Computed values

When the (011) facet of BaVO₂(AsO₄) (No. 14) (O-terminated, with O and BaAs beneath) is calculated with r2SCAN, the surface energy σ is 0.59 J/m2.